Calculated properties

1. hexagonal NbO$_2$ (niobium oxide) (space group P6$_3$/mmc): MACE-MPA-0 (machine-learned potential) (remark: doubtful: it includes the strain energy of another functional's geometry) ΔE$_f$ -2.3 eV/atom [experiment: NbO2 (tetragonal, I41/a): formation enthalpy -807 kJ/mol (298 K)]
2. monoclinic ordered Hf$_{0.5}$Zr$_{0.25}$Ti$_{0.25}$N (space group P2/m): WC ΔE$_f$ -1.9 eV/atom
3. monoclinic ordered ScAl$_{0.5}$Ga$_{0.5}$O$_3$ (space group Cm): GGA-PBE ΔE$_f$ -2.9 eV/atom
4. tetragonal Co$_2$HfSi$_2$ (cobalt hafnium silicide) (space group I4/mmm): GGA-PBE (remark: doubtful: it includes the strain energy of another functional's geometry) ΔE$_f$ -0.7 eV/atom